DFT results

- CuAu-type NaBi: PET-MAD-S 1.6 (machine-learned potential) cell volume per atom 28.3 Å³ per atom
- In4Se3 (tetraindium triselenide) in Pnnm, biaxially strained by +3.6% in the (001) plane: PET-OMAD-S (machine-learned potential) cell volume per atom 28.2 Å³ per atom
- SrZrGaSb in Amm2, +2% uniaxial strain parallel to [100]: RPBE mean density of states in a window of roughly ±0.2 eV centred on EF 0.596 states/eV per atom, ⟨vF⟩ 3.644 10⁵ m/s
- Lu2GaAlO6 in Cm: DFT-PBE average electron effective mass 0.38 mₑ
- WSiGe in P3212, +1.5% uniaxial strain along [0001]: DFT-PBEsol lowest optical-branch frequency at the BZ center (negative for an imaginary mode) 127.4 1/cm
- CsCl-type cobalt aluminide: DFT-PBEsol cell volume per atom 11.2 Å³ per atom
- marcasite iron ditelluride in Pnnm: DFT-PBEsol elastic-constant Debye temperature TD 374.4 K
- B1 scandium antimonide: RPBE mean density of states in a window of roughly ±0.2 eV centred on EF 0.178 states/eV per atom, ⟨vF⟩ 6.354 10⁵ m/s